formula	space group	method	formation energy [eV/atom]
monoclinic MoPt2Se4Te2	C2/m	r2SCAN+rVV10	-0.32